formula	case	functional	remark	result
tetragonal (P42/nmc) ZrO2 with Si on 12.5% of the cation sites, with the dopants clustered on neighbouring sites	stress-free, Zr28Si4O64 cell	r2SCAN+rVV10	the tetragonal cell is distorted, and is tetragonal only on average	density 5.803 g/cm³; effective polar phonon frequency 256 cm-1
t-phase ZrO₂ (space group P42/nmc) with 6.25 cation% Ge	clamped to the polar phase's (111) plane at -1% biaxial strain, in its own lowest orientation, one quasi-random Zr30Ge2O64 cell	r2SCAN+rVV10	-	density 6.046 g/cm³; effective polar phonon frequency 211 cm-1
monoclinic (P21/c) Hf0.5Zr0.5O2 with Al on 6.25% of the cation sites, Gd on 6.25% of the cation sites and compensating vacancies on 3.12% of the O sites	stress-free, one quasi-random Hf14Zr14Al2Gd2O62 cell	r2SCAN+rVV10	a more distorted form of the stress-free monoclinic phase is lower	density 7.648 g/cm³; effective polar phonon frequency 336 cm-1
monoclinic (P21/c) Hf₀.₅Zr₀.₅O₂ with La on 3.12% and Ga on 3.12% of cation sites and compensating vacancies on 1.56% of O sites	stress-free, one quasi-random Hf15Zr15LaGaO63 cell	r2SCAN+rVV10	-	density 7.841 g/cm³; effective polar phonon frequency 335 cm-1
solid Cu(C8H15N2)2 (C8H15N2 has SMILES CC[N-]C(C)=CC(C)=NC)	molecular crystal, space group P-1, 4 formula units per primitive cell	rev-vdW-DF2	-	density 1.309 g/cm³
wurtzite Al0.75Sc0.25N with O on 6.25% of the anion sites and compensating vacancies on 2.08% of the cation sites	(0001) film at -2% biaxial strain, one quasi-random Al35Sc12N45O3 cell	r2SCAN+rVV10	-	density 3.404 g/cm³; effective polar phonon frequency (perpendicular to c) 644 cm-1; effective polar phonon frequency (along c) 546 cm-1
t-phase ZrO₂ (space group P42/nmc) with 6.25 cation% Ti	stress-free, one quasi-random Zr30Ti2O64 cell	r2SCAN+rVV10	-	density 5.979 g/cm³
wurtzite Al₀.₆₇Sc₀.₃₃N with Si on 4.17% of the cation sites and C on 4.17% of the anion sites	stress-free, one quasi-random Al30Sc16Si2C2N46 cell	r2SCAN+rVV10	-	density 3.393 g/cm³; effective polar phonon frequency (perpendicular to c) 614 cm-1; effective polar phonon frequency (along c) 483 cm-1